Calculated properties

harmonic transition-state theory on rev-vdW-DF2 run on surface reaction acac(ads) → CH3C(O)CHC(CH2)O(ads) + H(ads) on Rh(100), acac: acetylacetonate (remark: this method missed its lab check on barriers) finished: log10 of the forward rate constant in s⁻¹ at 200 °C = 10.0, log10 of the forward rate constant in s⁻¹ at 300 °C = 10.4, log10 of the forward rate constant in s⁻¹ at 400 °C = 10.6, log10 k_b (s⁻¹ per site, unit coverages) at 300 °C = 6.6
harmonic transition-state theory on rev-vdW-DF2 run on MoI4* → MoI3* + I* on Mo(110) precovered with 14.3 Al/nm², 1.12 nm² cell (remark: this method missed its lab check on clean surfaces' barriers; may be too fast, as any rise to the separated fragments isn't counted) finished: log10 of the forward rate constant in s⁻¹ at 200 °C = 9.5, log10 of the forward rate constant in s⁻¹ at 300 °C = 10.0, log10 of the forward rate constant in s⁻¹ at 400 °C = 10.4, log10 of the reactive uptake coefficient per gas-surface collision at T = 300 °C = 0.0